DFT results

HSE gives LaTaN2O [Fmmm] (+1.5% biaxial strain in the (001) plane) a lattice constant a of 8.005 Å, a lattice constant b of 8.122 Å, a lattice constant c of 8.175 Å, a density of 9.094 g/cm³, a mean distance to the nearest neighbour of 2.151 Å and a shortest distance from Ta to its first shell of neighbours of 2.044 Å. HSE predicts that K2TeBr4I2 [C2/m] has a lattice constant a of 13.67 Å, a lattice constant b of 7.790 Å, a lattice constant c of 8.025 Å, a density of 3.653 g/cm³, a mean distance to the nearest neighbour of 2.920 Å and a β of the conventional cell of 124.0 °. GGA-PBEsol predicts that MnFe3Ni8 [Fmmm] has a lattice constant a of 4.943 Å, a lattice constant b of 6.986 Å, a lattice constant c of 14.94 Å, a density of 8.908 g/cm³, a mean distance to the nearest neighbour of 2.450 Å and a shortest distance from Mn to its first shell of neighbours of 2.472 Å. r²SCAN gives SrCu2S4 [I41/a] (remark: doubtful: two programs disagree under PBEsol) a lattice constant a of 7.234 Å and a lattice constant c of 11.21 Å. r²SCAN gives FeMnNi3 [Cmcm] (P = 5 GPa) a lattice constant a of 3.316 Å, a lattice constant b of 18.43 Å, a lattice constant c of 3.683 Å, a density of 8.466 g/cm³, a mean distance to the nearest neighbour of 2.430 Å and a shortest distance from Mn to its first shell of neighbours of 2.478 Å. r2SCAN+D3(BJ) gives Hf2ReS3Se3 [Cm] ((001) plane strained biaxially by -0.5%) a lattice constant a of 12.81 Å, a lattice constant b of 3.406 Å, a lattice constant c of 10.23 Å, a density of 7.497 g/cm³, a mean distance to the nearest neighbour of 2.512 Å and a shortest distance from S to its first shell of neighbours of 2.419 Å. HSE predicts that Na3Ba3As2Bi [P-62m] (P = 1.5 GPa) has a lattice constant a of 8.129 Å, a lattice constant c of 4.835 Å, a density of 5.040 g/cm³, a mean distance to the nearest neighbour of 3.211 Å, a shortest distance from Bi to its first shell of neighbours of 3.165 Å and a longest distance from Bi to its first shell of neighbours of 3.513 Å. r²SCAN predicts that Pb3Te2Br2 [C2/m] has a lattice constant a of 15.17 Å, a lattice constant b of 4.579 Å, a lattice constant c of 7.957 Å, a density of 6.419 g/cm³, a mean distance to the nearest neighbour of 3.083 Å and a β of the conventional cell of 103.9 °. When unstrained ZrTe2 (P-3m1) is measured, the density is 6.38 g/cm³. When unstrained ZrTe2 (octahedral coordination, P-3m1) is measured, a = 3.95, c = 6.63 Å. r2SCAN+D3(BJ) predicts that 1T-ZrTe2 [P-3m1] (uniaxially strained by -1.6% along [1-100]) has a lattice constant a of 3.939 Å, a lattice constant c of 6.727 Å, a density of 6.304 g/cm³, a mean distance to the nearest neighbour of 2.890 Å, a shortest distance from Zr to its first shell of neighbours of 2.890 Å and a longest distance from Zr to its first shell of neighbours of 2.901 Å. r²SCAN gives LaFeSe3 [Pnma] (nonmagnetic calculation) a lattice constant a of 7.156 Å, a lattice constant b of 9.383 Å, a lattice constant c of 6.468 Å, a density of 6.601 g/cm³ and a mean distance to the nearest neighbour of 2.580 Å. r2SCAN+rVV10 predicts that AlBNSb [P3m1] has a lattice constant a of 3.241 Å, a lattice constant c of 19.59 Å, a density of 4.853 g/cm³ and a mean distance to the nearest neighbour of 1.986 Å. GGA-PBEsol predicts that GdCoPb5 [P4/mmm] has a lattice constant a of 4.737 Å, a lattice constant c of 7.925 Å, a density of 11.69 g/cm³, a mean distance to the nearest neighbour of 2.976 Å, a shortest distance from Gd to its first shell of neighbours of 3.350 Å and a longest distance from Gd to its first shell of neighbours of 3.386 Å.